| Formula | System | Method | Remark | Result |
|---|---|---|---|---|
| gaseous W(CO)(NO)⁺ | triplet, cation of: carbonyl(nitrosyl)tungsten | ωB97X-D3(BJ) | a ground state's spin is unsure | distance between the tungsten and carbon atoms 2.025 Å; distance between the tungsten and nitrogen atoms 1.775 Å; ∠C–W–N 87 degrees |
| gaseous W(CO)3⁻ | doublet, anion of: tricarbonyltungsten | ωB97X-D3(BJ) | - | distance from central W to ligand C 1.915 Å; θ(C–W–C) 84 degrees |